DFT results

* alpha-quartz BeF2 [P3121]: r²SCAN mass per unit volume 2.40 g/cm^3, E_coh per atom 5.36 eV/atom [experimental value: BeF2 (amorphous, vitreous): density = 2 g/cm³; BeF2 (phase not stated): cohesive energy = 5.13 eV per atom (heats of formation)]
* dibarium ferrite [#12]: r2SCAN+U formation energy per atom -2.33 eV/atom